- Ni1 Pd1 Ru6 Si4 [Pm], -0.75% (001) biaxial strain: MACE-MPA-0 (machine-learned potential) strain energy Es 1.371 meV atom⁻¹, average in-plane normal stress (+ tensile, − compressive) -2.288 GPa
- SnGeSSe [Pmc21], +1% uniaxial strain along [001]: rev-vdW-DF2 strain energy Es 0.358 meV atom⁻¹, stress along the uniaxial loading direction (positive for tension) 0.549 GPa
- rocksalt ScS, -1.5% (110) biaxial strain: PET-OMAD-S (machine-learned potential) strain energy Es 4.828 meV atom⁻¹, average in-plane normal stress (+ tensile, − compressive) -3.111 GPa
- Ge2 Ni1 Ti1 [Pmn2_1], -0.75% (001) biaxial strain: SevenNet-l3i5 (machine-learned potential) strain energy Es 1.046 meV atom⁻¹, average in-plane normal stress (+ tensile, − compressive) -1.491 GPa
- Pt3 S1 Se4 Te1, 2D form, uniaxial strain of -0.8% parallel to the shortest primitive vector: PBE strain energy Es 0.620 meV atom⁻¹, 2D uniaxial stress σ (positive in tension) -0.525 N/m
- InGaAl2O6 [R3], +2% uniaxial strain along [0001]: r²SCAN+D3(BJ) strain energy Es 3.739 meV atom⁻¹, stress along the uniaxial loading direction (positive for tension) 6.205 GPa
- Ag2 Nb3 S6 Te1 [Amm2], +1.5% (001) biaxial strain: PET-OMAD-S (machine-learned potential) strain energy Es 4.609 meV atom⁻¹, average in-plane normal stress (+ tensile, − compressive) 2.514 GPa
- Pt1 S4 Sn1 [C2/m], -1% (100) biaxial strain: MACE-MPA-0+D3(BJ) (machine-learned potential) strain energy Es 2.205 meV atom⁻¹, average in-plane normal stress (+ tensile, − compressive) -1.706 GPa
- SnC [P63mc], +3% shear strain between [1-100] and [11-20]: PET-OMat-S (machine-learned potential) strain energy Es 4.105 meV atom⁻¹, shear stress 2.664 GPa
- Ge3 Sn1 [P3m1], ε = +1% along [0001], all other strain components zero: GFN1-xTB (tight binding) strain energy Es 0.889 meV atom⁻¹, stress along the uniaxial loading direction (positive for tension) 1.066 GPa
- Ru9 Ta2 W1 [P4/mmm], +1% (001) biaxial strain: SevenNet-0 (machine-learned potential) strain energy Es 1.272 meV atom⁻¹, average in-plane normal stress (+ tensile, − compressive) 1.356 GPa
- O2 Sn1, 2D form, in-plane uniaxial ε = -1%, ⊥ shortest lattice translation: PBEsol strain energy Es 1.268 meV atom⁻¹, 2D uniaxial stress σ (positive in tension) -1.276 N/m